First-principles data

[transition-state theory on HSE06-D3(BJ)//r2SCAN+rVV10] amorphous HfO2 with 6.7 OH per nm², trichloro(cyclopentadienyl)hafnium adsorbed on a full inhibitor layer of acetic acid (bound by AcOH + OH* → C2H3O2* + H2O; 6.7 per nm²), 1.19 nm² cell, gas at 10 Pa (remark: not checked against measurements; one patch of a glass that a learned potential made; with estimated vibrations): log10 θ_mol,eq (fractional, non-reactive) at 250 °C = -4.5
[transition-state theory on r2SCAN+rVV10] TiN(111), with a full layer of O in the places of the next N, and H on one O in three, carrying the product of O-H* + Ru(dmbd)(CO)3 → O-Ru(CO)3(dmbd·H)*, reaction Ru(CO)3(dmbd·H)* + H2 → Ru(CO)2(dmbd·H)(H2)* + CO, surface cell area 0.93 nm², p = 10 Pa (remark: not checked against measurements; includes a rearrangement of the surface): kB T² d ln k/dT for the reaction from the adsorbed state at 250 °C = 0.73 eV, log10 of the pre-exponential factor for the reaction from the adsorbed state in s⁻¹ at 250 °C = 13.9, log10 of the forward rate constant from the adsorbed state (s⁻¹) at 250 °C = 6.9